Computed values

indium aluminum gallium nitride In2AlGaN4 (P3m1), +0.8% uniaxial strain along [11-20] | PBE0@PBE | theoretical bandgap: 2.34 eV
MgZnO2 (P4/mmm), +2% uniaxial strain along [100] | DFT (LDA) | strain energy: 2.911 meV per atom | stress along the uniaxial loading direction (positive for tension): 5.201 GPa
B2AsSb (P-4m2), +2% biaxial strain in the (001) plane | GW (G0W0 from PBE) | theoretical bandgap: 1.11 eV
PtPdNi2Ge4 (Pm) | DFT-PBEsol | a: 5.517 Å | lattice parameter b: 3.532 Å | lattice constant c: 5.976 Å | ρ: 10.12 g/cm3 | average nearest-neighbor distance: 2.394 Å | angle β between the conventional lattice vectors a and c: 90.08 degrees
indium gallium aluminum nitride InGa3Al2N6 (Pm) | SevenNet-l3i5 (machine-learned potential) | bulk modulus K: 163 GPa
W-Cu compound WCu (P4/mmm), -1% biaxial strain in the (001) plane | DFT-PBEsol | lowest Γ-point phonon frequency excluding acoustic modes (imaginary reported as negative): 153.4 1/cm
PbCdTe2 (R-3m), +2.4% uniaxial strain along [0001] | rSCAN (remark: doubtful: the gap is so narrow that the bands may be crossed or inverted) | theoretical bandgap: 0.03 eV
NiO (P4/nmm) | vdW-DF2 | density of states N(E) averaged over approximately EF ± 0.4 eV: 1.030 states/eV per atom
magnesium indium hafnium oxide MgIn2HfO6 (P-3m1) | MACE-MPA-0 (machine-learned potential) | V/N: 13.0 Å³/atom
titanium dioxide (P3221), +1.6% biaxial strain in the (0001) plane | DFT-PBE | strain energy: 1.912 meV per atom | average in-plane stress (tensile positive): 1.093 GPa
AuSbAsI (R3m) | PET-MAD-S 1.6 (machine-learned potential) | enthalpy of formation: 0.09 eV per atom
titanium indium aluminum nitride Ti4InAlN2 (P-6m2) | DFT-PBEsol | density of states N(E) averaged over approximately EF ± 0.2 eV: 0.484 states/eV per atom
CuAu-ordered GaP0.5As0.5, +0.5% biaxial strain in the (001) plane | DFT-PBE | lattice strain Δd/d0 of the (001) planes: -0.415 %
zirconium rhodium bismuth antimonide Zr2Rh2BiSb (R3m), +1.5% uniaxial strain along [0001], other dimensions held | MACE-MPA-0 (machine-learned potential) | strain energy: 3.343 meV per atom | stress along the uniaxial loading direction (positive for tension): 3.254 GPa
VNbCP (P-6m2), -0.8% biaxial strain in the (10-10) plane | MS2 (remark: doubtful: the k-mesh, or the interpolation on it, may be too coarse) | density of states N(E) averaged over approximately EF ± 0.2 eV: 0.356 states/eV per atom
BiSbSe3, 2D form | DFT-HSE06 (remark: doubtful) | E_vac − E_VBM: 5.96 eV
ZrGeSiO6 (P2) | rigid-ion Morse (force field) | V/N: 19.0 Å³/atom
PbCaSn2O6 (P4/mmm) | r2SCAN+rVV10 | CBM effective mass: 0.28 m_e
cadmium mercury zinc sulfide CdHgZn2S4 (P3m1), +1% biaxial strain in the (0001) plane | DFT-PBEsol | hole conductivity effective mass (directional harmonic mean): 0.390 m_e | strain energy: 1.327 meV per atom | average in-plane stress (tensile positive): 1.071 GPa
GeBi2Se2Te2, 2D form | DFT-PBE (remark: doubtful) | workfunction: 4.51 eV
magnesium copper oxide MgCu2O4 (I41/a), at 1.5 GPa | DFT-PBE | hole conductivity effective mass (directional harmonic mean): 2.898 m_e
lead titanium iodide PbTiI6 (R3) | MS2 (remark: doubtful: it includes the strain energy of another functional's geometry) | enthalpy of formation: -0.83 eV per atom
aluminum gallium tungsten oxide Al3Ga3WO12 (R3), at 3 GPa | DFT (LDA) | theoretical bandgap: 3.11 eV
titanium tantalum silicide TiTaSi4 (P21/m), -0.5% biaxial strain in the (001) plane | DFT (LDA) | a: 6.957 Å | lattice parameter b: 3.539 Å | lattice constant c: 7.045 Å | ρ: 6.746 g/cm3 | average nearest-neighbor distance: 2.482 Å | minimum distance from Ta to its nearest neighbors: 2.596 Å